First-principles data

## monoclinic AsBa6Pd2 (space group C2/m)
r2SCAN+rVV10 results
field gradient Vzz (As): 2.00 ×10²¹ V/m²
field gradient's asymmetry (As): 0.86
quadrupole coupling size (As): 15.1 MHz
highest NQR line (As): 8.42 MHz

## monoclinic AuGa4In (space group C2/m)
r²SCAN results
field gradient Vzz (Au): -13.6 ×10²¹ V/m²
field gradient's asymmetry (Au): 0.26
quadrupole coupling size (Au): 180 MHz
highest NQR line (Au): 91.1 MHz

## monoclinic Ti2VZn2 (space group C2/m)
r2SCAN + spin-orbit coupling results
orbital moments (spins along [0.01 1 0.01], V): -0.020 μB
orbital moments (spins along [−0.60 0.03 1], V): -0.018 μB

## monoclinic CdMg2Te3 (space group Cc)
r2SCAN+rVV10 results
vibrational free energy (200 K): -8 meV/atom